DFT results

formula, space group, case, method, result
Cd2OTe, I-42d, F interstitial, "the study of a defect (r2SCAN, against HSE06's band edges)", mid-gap defect formation energy in the most favourable chemical-potential limit 0.31 eV; interstitial formation energy at mid-gap (elemental reference) -3.06 eV
Mg3V2O8, Cmce, Ge on V's site, "the study of a defect (r2SCAN, against HSE06's band edges)", mid-gap defect formation energy in the most favourable chemical-potential limit 0.92 eV
Cs2PbO2, P-1, Tl-for-Pb substitution, "the study of a defect (r2SCAN+rVV10, against HSE06's band edges, with one trapped carrier's self-interaction removed)", mid-gap defect formation energy in the most favourable chemical-potential limit 0.28 eV
Er2MgS4, Fd-3m, H interstitial, "the study of a defect (r2SCAN+rVV10, against HSE06's band edges)", mid-gap defect formation energy in the most favourable chemical-potential limit 1.30 eV; formation energy of H_i⁺ at the VBM -0.09 eV
ordered Ga0.5Al1.5O3, P-1, Mg-for-Ga substitution, "the study of a defect (r2SCAN, against HSE06's band edges, with one trapped carrier's self-interaction removed)", mid-gap defect formation energy in the most favourable chemical-potential limit 0.88 eV
Al7BN8, Cm, S interstitial, "the study of a defect (r2SCAN, against HSE06's band edges)", mid-gap defect formation energy in the most favourable chemical-potential limit 4.22 eV; interstitial formation energy at mid-gap (elemental reference) 3.63 eV
keutschite (AgCu2AsS4), -, H interstitial, "the study of a defect (r2SCAN, against HSE06's band edges)", mid-gap defect formation energy in the most favourable chemical-potential limit 1.63 eV
Tl2Mg3Cl8, C2/m, S-for-Cl substitution, "the study of a defect (r2SCAN+rVV10, against HSE06's band edges)", mid-gap defect formation energy in the most favourable chemical-potential limit 0.58 eV
CuCd2GaSe4, I-42m, H interstitial, "the study of a defect (r2SCAN+rVV10, against HSE06's band edges)", mid-gap defect formation energy in the most favourable chemical-potential limit 1.44 eV
ordered Ga0.25Al0.75Sb, P-43m, Cd-for-Al substitution, "the study of a defect (r2SCAN+rVV10, against HSE06's band edges)", mid-gap defect formation energy in the most favourable chemical-potential limit 0.33 eV
PbSnTe2, P4/mmm, Au interstitial, "the study of a defect (r2SCAN+rVV10, against HSE06's band edges)", mid-gap defect formation energy in the most favourable chemical-potential limit 0.97 eV; interstitial formation energy at mid-gap (elemental reference) 0.95 eV
Bi7Ta3O18, P1, Cu interstitial, "the study of a defect (r2SCAN, against HSE06's band edges)", mid-gap defect formation energy in the most favourable chemical-potential limit 1.25 eV; E_f(Cu_i) at EF = E_VBM + Eg/2 with μ_Cu at its elemental value 1.25 eV